First-principles data

Formula	Space group	Theory	ΔHf [eV per atom]
PbSiAs₂	R3m, No. 160	GGA-PBE	0.24
Cr2PI	Pmn21	GGA-PBE	0.00